MgCdRh8Zn4Si2 (I4/mmm) by SevenNet-l3i5 (machine-learned potential) => bulk modulus K 169 GPa
trigonal In4Al2N3As3 (P3m1) by r2SCAN => volume per atom 19.7 Å3/atom
NbFeIr2 (P4/mmm) by r2SCAN (remark: doubtful; without LO-TO splitting) => top zone-centre optical mode 223 cm⁻¹
rhombohedral CoNi4 (R-3m), [0001] axis strained uniaxially by +2.4% by PBEsol+DMFT => largest persistent d-electron local moment in the paramagnet 0.943 Bohr magnetons, maximum equal-time d-shell moment 1.654 Bohr magnetons, quasi-particle mass in units of the bare band mass 2.278
triclinic Mg3Zr2TaZn3Sn3 (P-1), P-1 configuration, 56% heteroatomic pairs by HSE06 (remark: doubtful: it includes the strain energy of another functional's geometry) => E_rel (reference: P-1 ordering, 67% unlike pairs) -1.887 meV/atom
tetragonal Sr4Ir4Ga2PbGe (I4mm) by HSE06 => density of states within about 0.4 eV of the Fermi energy 0.398 states/eV per atom
orthorhombic NiTiO3 (Pnma) by r2SCAN => directionally averaged hole effective mass (harmonic mean) 1.843 m0, largest atomic spin magnetic moment 1.654 Bohr magnetons [lab value: NiTiO3 (trigonal, R-3): ordered moment = 2.2 μB (for Ni, 4.2 K)]
hexagonal Y3NiLiCuAl3 (P-62c), +2.4% equibiaxial strain in (0001) by LDA => calculated E_gap 0.00 eV
trigonal AlPSnS (P3m1) by r²SCAN+D3(BJ) => bulk modulus K 34 GPa
tetragonal CeY2In3 (P4/mmm) by PBEsol (remark: without LO-TO splitting) => top zone-centre optical mode 150 cm⁻¹
monoclinic MnFe (C2/m) by PBEsol => E_form -0.07 eV per atom
MgGeSbAs (C2) by HSE06 => calculated E_gap 0.98 eV
triclinic C2H8BrNOGe (P-1), pressure: 4.5 GPa by r²SCAN+D3(BJ) => volume per atom 9.0 Å3/atom
orthorhombic WAu5 (Cmmm) by EAM (force field) (remark: doubtful: it relaxed to a cell whose proportions differ from the given one's by over 8%) => arithmetic mean of the Voigt and Reuss shear moduli 27.36 GPa, VRH-averaged elastic modulus E 77.66 GPa, Poisson's ratio from the Hill-averaged bulk and shear moduli 0.419, longitudinal sound speed in the polycrystalline material 3.243 km/s, polycrystalline transverse sound velocity 1.210 km/s, Debye temperature (elastic) 158.1 K
tetragonal Na2MoOCl5 (I4mm) by PET-OMat-S (machine-learned potential) (remark: without LO-TO splitting) => top zone-centre optical mode 883 cm⁻¹
monoclinic CoPt4Ni3Si4 (Pm) by PBEsol => E_form -0.64 eV per atom